Computed values

MACE-MPA-0 (machine-learned potential) gives orthorhombic GaInCa3 (space group Cmcm) a volume per atom of 30.0 Å^3/atom. GGA-PBEsol predicts that Ta2Fe3Ga (space group P63/mmc) has a volume per atom of 13.1 Å^3/atom. r2SCAN+D3(BJ) predicts that orthorhombic La4HF3Cl8 (space group Imm2) has a volume per atom of 23.8 Å^3/atom. HSE predicts that tetragonal ordered Cd0.4Hg0.4Zn0.2Se (space group I-4m2) has a volume per atom of 27.9 Å^3/atom. HSE gives monoclinic AuCuNi8 (space group C2/m) (remark: doubtful: the cell isn't fully relaxed) a volume per atom of 12.2 Å^3/atom. r2SCAN+rVV10 predicts that monoclinic ordered In0.25Ga0.5Al0.25As (space group C2) has a volume per atom of 23.8 Å^3/atom. r²SCAN gives GaAl5 (space group P-3m1) a volume per atom of 16.0 Å^3/atom. GGA-PBEsol gives orthorhombic AlLaGe2 (space group Cmcm) a volume per atom of 21.9 Å^3/atom.